Calculated properties

HSE06 gives Sb migration by the interstitial mechanism in cubic Y2O3 (Ia-3) (path: the lowest for long-range travel, charge -1) (remark: a rival form or path lies close; not checked against measurements) a pressure derivative of the migration barrier, dE_m/dP of -2.7 Å3, a strain derivative of the migration barrier for biaxial strain in the (001) plane (tensile positive), minimum over orientations of -120 meV/%, a dE_m/dε for in-plane biaxial strain, (001) plane (ε > 0 in tension, max. over orientations) of 218 meV/%, a min. dE_m/dε over orientations (uniaxial stress ∥ [110], tensile ε > 0) of -125 meV/% and a maximum strain derivative of the migration barrier over orientations, uniaxial stress along [110] (tensile strain positive) of 168 meV/%.